{"compound": "uncoated TiN(100) substrate", "system": "ordered monolayer of the phosphonic acid C7H9O3P (R-PO(OH)2 → RPO3H* + ½ H2, R = benzyl), 3.2 molecules/nm², 2 per cell", "method": "rev-vdW-DF2", "remark": "this kind of calculation missed its lab check; such tilts were far too large", "tail tilt ⟨θ⟩ from the surface normal [degrees]": 49.5}